[r2SCAN+rVV10] Ge3I6Te8W4 (P312, trigonal): density = 6.97 g/cm³, energy above competing phases = 40 meV/atom, cohesive energy = 3.71 eV/atom
[r2SCAN+U] FeCrO3 (R-3): density = 5.21 g/cm³, energy above competing phases = 5 meV/atom [experiment: FeCrO3 (R-3c): density 5 g/cm³]